Formula & Space group & System & Method & Remark & Electron effective mass m* [m_0] & experimental value \\
\hline
Sn$_3$Ge$_2$SiN$_8$ & Pm & - & mBJ & - & 0.26 & - \\
TiO2(B) & C2/m & - & AM05 & - & 1.96 & TiO2 (anatase, I41/amd): electron mass 1 m_e (approximate) \\
Mo$_2$WO$_6$ & P3m1 & - & PBE & - & 0.63 & - \\
SnGeSi2O8 & Immm & - & PBEsol & - & 0.30 & - \\
Al4SeS3 & P-3m1 & P-3m1 order with 17% unlike pairs & PBE+D3(BJ) & - & 0.55 & - \\
Zn5S4Te & I-4m2 & - & PBEsol & - & 0.14 & - \\
Ta$_2$O$_5$ & Cmmm & - & PBE & doubtful & 0.41 & - \\
zinc-blende GaAs & F-43m & - & PBE+D3 & - & 0.02 & electron mass 0.067 m_e (cubic, 300 K) \\
Hf3Zr2S10 & - & sheet, +1% uniaxial strain along a shortest lattice vector & PBEsol & doubtful & 0.48 & - \\
YInGa2O6 & R3 & - & PBE & - & 0.27 & - \\
SrSc2Si2 & P4mm & - & PBE & doubtful & 2.29 & - \\
HgPb$_3$S$_2$Se$_2$ & Cm & - & PBE & - & 0.34 & - \\
In$_3$ScO$_6$ & R32 & R32 ordering, 50% unlike pairs & PBEsol & - & 0.23 & - \\
Cs2BiPO4 & C2 & - & PBEsol & - & 1.09 & - \\
Ca$_3$PI$_3$ & Pm$\bar{3}$m & - & LDA & - & 0.37 & - \\
SnCdO$_3$ & R32 & - & PBEsol & - & 0.15 & - \\
ZnSnCd$_2$O$_4$ & Pm & biaxially strained by -2.4% in the (001) plane & PBE+D3(BJ) & doubtful: the gap is so narrow that the bands may be inverted & 0.42 & - \\
K4ZnP2 & C2221 & - & RPBE & - & 0.27 & - \\
Ca$_2$NF & P$\bar{3}$m1 & - & PBE & - & 0.38 & - \\
Al$_2$InScN$_4$ & Pm & - & PBE & - & 0.25 & - \\
Cd$_3$F$_2$Br$_4$ & I4/mmm & - & PBE & - & 0.27 & - \\
Li3AgCl4 & R-3m & - & PBEsol & - & 0.56 & - \\
CaGaScN2 & R3m & - & PBEsol & doubtful & 0.90 & - \\
NbS2Cl2 & C2/m & -2.4% uniaxial strain along [100] & r2SCAN+D3(BJ) & - & 2.34 & - \\
Al$_3$Ga$_2$Sb$_2$As$_3$ & Cm & - & PBEsol & - & 0.05 & - \\
27R-SiC & - & biaxially strained by +1% in the (0001) plane & GFN1-xTB (tight binding) & - & 0.59 & unstrained SiC (alpha, wurtzite, P63mc): electron mass 0.6 m_e (300 K) \\
elpasolite InNaCs$_2$F$_6$ & - & - & PBE & - & 0.57 & - \\
ZnLiP & F$\bar{4}$3m & uniaxial strain ∥ [110]: +1.5% & WC & - & 0.32 & - \\
AlScYN$_3$ & Imm2 & - & r²SCAN & doubtful & 0.33 & - \\
Cu$_3$BiS$_3$ & R$\bar{3}$ & - & PBEsol & - & 0.20 & - \\
Al$_2$Li$_2$SiGe$_3$O$_{12}$ & P1 & uniaxial strain ∥ [100]: -0.8% & PBE & - & 0.45 & - \\
ordered Cd$_{0.5}$Mg$_{0.5}$Te & P3m1 & - & PBE & - & 0.11 & - \\